Calculated properties

crystal  case  functional  remark  result
distorted form of the adsorbate-free c-TaN(100) surface  F atom (in C4F2; bonded to C; one of 2 alike) of reacted hexafluorobutadiene (split into C4F2 (on N and Ta) and 4 × F (on Ta)), coverage 0.65 × 10¹⁴ cm⁻²  RPBE ΔSCF on r2SCAN+rVV10 geometries  its lab check passed, but had no case like this; the thin slab distorts; the surface is metastable, as it has a lower form; the slab is probably too thin, so it may be 0.4 eV off; other products may be lower  EB(F 1s) (EF = 0, calibrated to one experimental line) 686.44 eV
the gas-phase reaction Hf(NEt2)(OMe)3 → Hf(OMe)3 + NEt2  -  a collision-limit estimate on r2SCAN-D4//PBE0-D3(BJ)  not checked against measurements  log₁₀ of the upper-bound high-pressure-limit rate coefficient in s⁻¹ at 200 °C -16.9; log₁₀ of the upper-bound high-pressure-limit rate coefficient in s⁻¹ at 300 °C -10.2; log₁₀ of the upper-bound high-pressure-limit rate coefficient in s⁻¹ at 400 °C -5.5